Calculated properties

## HfTaPd₁₀ [C2/m, monoclinic]
WC+SOC results
density of states within about 0.4 eV of the Fermi level: 0.528 states/eV per atom

## Ti2MoCu6 [P6/mmm]
DFT (r2SCAN) results
energy of formation: -0.02 eV per atom

## H2InCl5 [P1]
rVV10 results
volume: 23.4 Å³ per atom

## lead(II) oxide [Pnma, orthorhombic], (100) plane strained biaxially by -3%
rVV10 results
remark: without LO-TO splitting
top optical phonon: 470 cm⁻¹

## Cs₂ZrBr₃Cl₃ [P1, triclinic]
DFT-PBEsol results
energy of formation: -1.94 eV per atom

## AlSnS₂ [I4/mcm, tetragonal]
DFT (r2SCAN) results
density of states within about 0.4 eV of the Fermi level: 0.299 states/eV per atom

## diniobium carbide [Pnnm, orthorhombic]
DFT-PBEsol results
density of states within about 0.2 eV of the Fermi level: 0.461 states/eV per atom
Drude plasma energy (mean over directions): 4.080 eV
resistivity times mean free path, ρλ (mean over directions): 13.47 10⁻¹⁶ Ω m²

## Ga₅N₄P [Imm2, orthorhombic]
DFT-PBEsol results
shear modulus (Hill average): 87.37 GPa
Young's modulus (Hill average): 220.4 GPa
Poisson's ratio (Hill average): 0.262
Vickers hardness (empirical estimate): 13.19 GPa
longitudinal speed of sound in a polycrystal: 6.925 km/s
transverse speed of sound in a polycrystal: 3.935 km/s

## aluminum arsenate [I-4, tetragonal]
DFT (LDA) results
remark: doubtful: it includes the strain energy of another functional's geometry
energy of formation: -2.25 eV per atom
measured: AlAsO4 (P3121): formation enthalpy = -1431.1 kJ/mol (298.15 K)

## Pt₃Cu₅ [R-3m, rhombohedral]
hybrid DFT (HSE06) results
volume: 13.4 Å³ per atom

## TaSe₂H [R3m, rhombohedral], cell parameters taken from TaS₂H
DFT (LDA) results
lowest optical phonon at the zone centre (negative if imaginary): 168.9 cm⁻¹

## LaSb₂O₄Br [P4/mmm, tetragonal]
DFT (LDA) results
calculated band gap: 0.31 eV